DFT results

## gaseous SiF2BrI⁺, doublet, cation of: bromodifluoroiodosilane
ωB97X-D3(BJ) results
F-Si-I angle: 111 degrees

## gaseous SiF2ClI⁺, doublet, cation of: chlorodifluoroiodosilane
ωB97X-D3(BJ) results
F-Si-I angle: 104 degrees